Simulation summary

ωB97M-V//r2SCAN+rVV10 predicts that the reaction BuSH → SBu* + H* (by S-H scission; BuSH = butanethiol) on hydroxylated monoclinic HfO2(-111), with 2.3 terminal OH and 2.3 bridging OH per nm² (1.31 nm² cell) (remark: r2SCAN+rVV10 missed its lab check on barriers) has an activation barrier from the adsorbed state of 0.19 eV and an apparent barrier (transition state vs. separated reactants) of -1.08 eV.

r2SCAN+rVV10 gives the reaction [C6H5S]* + Mo(CO)6 → [C6H5S]Mo(CO)5* + CO at a full inhibitor layer of benzenethiol (bound by PhSH → C6H5S* + ½ H2; 2.8 per nm²) on pristine (100) surface of TiN (surface cell area 1.78 nm²) (remark: not checked against measurements; an unconfirmed saddle; its electronic state is in doubt) an activation barrier from the adsorbed state of 1.16 eV.